Calculated properties

Compound	Space group	Case	Theory	Remark	Result
Co substituting for Si at the coincidence interface of C54 TiSi₂(001) with Si-terminated 3C-SiC(111)	-	interfacial area of 0.59 nm² per solute, 3:7 surface-cell matching, rotated 10.7°, strains of 1.6% and 1% applied to SiC, a the shortest and c the longest lattice axis	DFT-PBEsol	the same calculation in r2SCAN missed its lab check; an idealized interface, with no sites tried inside the SiC; includes a transfer of charge that parted faces wouldn't have	solute-induced change in the work of separation per solute atom in the Rice-Wang model, solute on the SiC side after fracture (negative = embrittling) 2.36 eV
Dy2O3	Ia-3	Mg on Dy's site, on the 8a site with 6 O neighbours at a mean 2.28 Å	DFT-HSE06	-	Mg dopant offset from the lattice site at q = +3 0.49 Å
thermal ALD of TiSi2 on Si-terminated C49-TiSi2(021) (axes a < c < b) from Ti(CH3)Cl3, then SiHCl3, then H2	-	doses: 10 Pa for 2 s then 100 Pa for 10 s then 100 Pa for 10 s, with 5 s purges	a mean-field microkinetic model on optB88-vdW//rev-vdW-DF2 (worse than guessing on published processes)	this model missed its lab check; the model has no sink for the precursor's carbon, so any that stays limits growth; some by-products' volatility is assumed; saturation is unsure, as dense layers rebuild the surface; etching, with solid C favoured; that may be false, as this functional puts deposition too far uphill	net growth per cycle of silicon at a deposition temperature of 400 °C -1.8 atoms/nm²; net growth per cycle of titanium at a deposition temperature of 400 °C -0.90 atoms/nm²
bixbyite In2O3	Ia-3	Si on In's site next to Ti on In's site, charge +2, on the In site with 6 O at 2.13 to 2.23 Å, atom: Si with 4 O at 1.68 to 1.69 Å, part of the defect	r2SCAN ΔSCF	such values missed their lab check; the frozen core may make Si's shifts 10 to 20% too large	Si 2p core-level shift with respect to Si_In in the +1 charge state -0.17 eV; initial-state component of the Si 2p XPS chemical shift, referenced to silicon substituting for indium in the +1 charge state -0.48 eV; final-state contribution to the Si 2p core-level shift relative to Si on the In site in charge state +1 0.31 eV
β-Ga₂O₃	C2/m	Ge–Be complex (GeGa–BeGa), charge +1, spin 1/2, on the Ga site with 4 O at a mean 1.84 Å and the Ga site with 4 O at a mean 1.84 Å, about C1 symmetry, nucleus: Be with 4 O at 1.60 to 1.90 Å, part of the defect, 1.9 Å from the atom with the most spin	DFT-HSE06	-	Np↑ − Np↓ in the atom's PAW sphere -0.005 electrons
the reaction HCOOH* + O* → HCOO* + OH* on Mo(110) precovered with 6.2 O per nm²	-	1.12 nm² cell	r2SCAN+rVV10//rev-vdW-DF2	the same calculation in rev-vdW-DF2 missed its lab check on clean surfaces' barriers; the layer rearranges into a higher form than its reference, and a lower one may exist	activation energy relative to the separately adsorbed reactants 0.24 eV
amorphous multicomponent oxide with In, Ga and Zn cations in a mole ratio of 3:2:1	-	In atom (bonded to 5 O; to 6 O without the defect; 2.94 Å from the defect) at interstitial H (charge -1; as H on metal; nearest metals In at 1.8 Å, Ga at 2.4 Å, Ga at 2.9 Å, In at 2.9 Å and Zn at 3.0 Å)	DFT-r2SCAN	not checked against measurements; a learned potential made the glass; usually not the lowest form at this charge; without the cell's charged background, about 0.2 eV higher per unit of positive charge; with the core hole its sign may differ	In 1s BE shift (initial state only) vs. mean In BE of the defect-free film 0.04 eV; initial-state ΔBE(In 1s) vs. the same atom without the defect -0.06 eV
SiH3CH3 adsorbed on Ni-terminated δ-Ni2Si(100) (axes b < a < c) precovered with 5.7 CO per nm²	-	1.05 nm² cell	r2SCAN+rVV10//rev-vdW-DF2	the same calculation in rev-vdW-DF2 missed its lab check on clean surfaces; the layer rearranges into a higher form than its reference, and a lower one may exist	adsorption energy, with more negative values meaning stronger binding -1.63 eV
monoclinic HfO2	P21/c	Al on Hf's site next to interstitial Cu, charge +3, spin 1/2, about C1 symmetry, nucleus: O with 3 Hf at 2.05 to 2.14 Å, 2.53 Å from the atom with the most spin	r2SCAN on HSE06 geometries	in a test radical the isotropic part was over 25% off the all-electron value	¹⁷O A_iso -25.5 MHz; axial component of the ¹⁷O hyperfine tensor, (A∥ − A_iso)/2 -23.6 MHz
the reaction Ni(CH2CHCH2)2* → Ni(CH2CHCH2)* + CH2CHCH2* on Si-terminated NiSi2(111) precovered with 7.8 Cl per nm²	-	1.15 nm² cell	RPBE//rev-vdW-DF2	the surface itself rearranges; the layer rearranges into a higher form than its reference, and a lower one may exist; it binds differently on the clean surface	TS energy shift, covered minus clean surface, gas-referenced 3.66 eV
pristine silver (111) substrate	-	C atom (in CH3; bonded to 3 H, and to Ag of the surface) of the adsorbed product of the step AlMe3 → AlMe2* + Me*, adsorption density 0.87 nm⁻²	RPBE ΔSCF on r2SCAN+rVV10 geometries	its lab check passed, but had no case like this; the product may have lower forms	C 1s core-level binding energy (CLBE, Fermi-level reference, aligned to one measured peak) 282.67 eV
α-AlF₃(011̄2), six-coordinated site	-	reaction Al* + 3 F* + 3 Hacnac(g) → Al vacancy + Al(acnac)3(g) + 3 HF(g) (acnac = 4-iminopent-2-en-2-olate) at a top Al atom (originally bonded to 6 F), 1.92 nm² surface cell	ωB97M-V//r2SCAN+rVV10	r2SCAN+rVV10 missed its lab check on which materials etch	ΔE_overall per atom removed 5.02 eV